Computed values

crystal  symmetry  case  functional  remark  result
HfZrTiSe6  P3m1  Sb(Zr) defect, 1 in every 4 substituted  rev-vdW-DF2  -  density of states within about 0.4 eV of the Fermi level 0.265 states/eV per atom
Al3In  Pm-3m  -  TPSS  -  formation energy 0.2 eV per atom
FePSe3  R-3  nanosheet, 1L  PBE+D3(BJ)  doubtful  mean distance to the nearest neighbour 2.294 Å; height between the outermost atoms 2.881 Å; lattice constant a 6.092 Å
YCBr  C2/m  nanosheet, 2-layer  DFT (LDA)  -  work function 4.9 eV